Simulation summary

crystal & system & method & remark & result \\
\hline
bare Mo(110) & band of the bend of CH bonded to two C and two Mo (mixed with the skeletal bend at CH bonded to two C and two Mo; bend of CH bonded to two C and Mo; the 5th highest in wavenumber of 5 such; one mode per cell) at the reacting site after the step C5H5* → C5H4* + H* (earlier: Cp is adsorbed alone), 1.1 nm² cell & r²SCAN+rVV10 & not checked against measurements; the product may have lower forms & out-of-plane IR intensity per cell 3.2 km/mol \\
layered hexagonal (held flat) AlN with Zn on 8.33% of the cation sites and Ti on 8.33% of the cation sites & clamped to the wurtzite phase's (0001) plane at -3% biaxial strain, one quasi-random Al40Zn4Ti4N48 cell & GGA-PBEsol & not checked against measurements & energy difference from the wurtzite film, E − E_film(wurtzite) 556.5 meV per formula unit \\